Task: estimate the GGA-PBEsol result for tetragonal BaLiCuO₂ (P4̄m2, tetragonal) (2/2 superlattice).
Answer: electron effective mass m* 0.47 m₀

Q: What does r2SCAN meta-GGA give for wurtzite MgSe (P63mc)?
A: The electron effective mass m* is 0.22 m₀.

Q: What does HSE06 hybrid DFT give for tetragonal RbKCu₂C₄ (P4̄m2, tetragonal) (1/1 superlattice)?
A: The electron effective mass m* is 0.46 m₀.

Q: What does r2SCAN meta-GGA give for tetragonal Fe₄Ti₂SiGe (P4/mmm, tetragonal) (1/1 superlattice) (remark: doubtful)?
A: The electron effective mass m* is 1.33 m₀.

Task: estimate the r2SCAN meta-GGA result for zircon-type GdAsO₄.
Answer: electron effective mass m* 0.44 m₀

Task: estimate the GGA-PBEsol result for cubic NaSrHgBi (F4̄3m, cubic).
Answer: electron effective mass m* 0.17 m₀

Q: What does HSE06 hybrid DFT give for α-AgGaO2 (R-3m)?
A: The electron effective mass m* is 0.36 m₀.

Q: What does mBJ give for InBiV2O8 (I-4) (1 + 1 superlattice)?
A: The electron effective mass m* is 1.97 m₀.

Task: estimate the HSE06 hybrid DFT result for orthorhombic Gd₂VAsO₈ (Pmma, orthorhombic) (2/2 superlattice) (remark: doubtful).
Answer: electron effective mass m* 2.61 m₀

Task: estimate the GGA-PBEsol result for orthorhombic Li₂MnCl₄ (Cmmm, orthorhombic) (remark: doubtful).
Answer: electron effective mass m* 1.80 m₀

Q: What does r2SCAN meta-GGA give for tetragonal AgGaSeS (P4̄m2, tetragonal) (2/2 superlattice)?
A: The electron effective mass m* is 0.12 m₀.

Q: What does optPBE-vdW give for Mg2GeSiN4 (I-4)?
A: The electron effective mass m* is 0.30 m₀.